According to RPBE on r2SCAN geometries, substitutional Zr on the Si site (Zr_{Si}) in Mo₃Si [Pm3̄n, cubic] (remark: not checked against measurements) has a defect formation energy of dissolved Zr, chemical potentials fixed by bulk Zr and bulk Si of 2.48 eV.
At the r2SCAN level, substitutional Sc on the Ti site (Sc_{Ti}) in TiSi₂ [Fddd, orthorhombic] (remark: not checked against measurements) shows a defect formation energy of dissolved Sc, chemical potentials fixed by bulk Sc and bulk Ti of 0.89 eV.
At the r2SCAN level, substitutional Sn on the C site (Sn_{C}) in ZrC [Fm3̄m, cubic] (remark: not checked against measurements) shows a dissolution energy of Sn with bulk Sn and diamond as reference states of 5.83 eV.
At the optB86b-vdW on r2SCAN geometries level, substitutional Ir on the N site (Ir_{N}) in V₂N [P3̄1m, trigonal] (lowest-energy inequivalent site, rich limits bounded by the elemental phases or spontaneous vacancy formation, competing compounds not considered) (remark: not checked against measurements) shows a dissolution energy of Ir from bulk Ir (V-rich) of 3.12 eV and a dissolution energy of Ir from bulk Ir (N-rich) of 6.40 eV.